Simulation summary

With rev-vdW-DF2, we obtain for the reaction CH2CCHCCH* → CH2CCH* + CHC* on Mo(111) (remark: this method missed its lab check) an energy barrier for the surface reaction from the adsorbed initial state of 0.63 eV and a transition-state energy referenced to the vapour-phase reactant of -4.68 eV. Calculations on planar-constrained hexagonal h-Al₀.₈₃Sc₀.₁₇N with 16.7% of the cations replaced by Gd (zero stress, one Al₃₂Sc₈Gd₈N₄₈ special quasirandom structure (SQS)) with r2SCAN (remark: the same calculation in HSE06 missed its lab check; 4f levels left out) yield a calculated band gap Eg (counting any defect levels) of 1.7 eV.